DFT results

crystal  space group  functional  D_calc [g/cc]  energy above the convex hull of competing phases [meV per atom]  cohesive energy Ec [eV/atom]  density of states at the Fermi level [per eV per atom]
Sn2NbSiS6  P1  r²SCAN+rVV10  3.87  49  4.47  0.19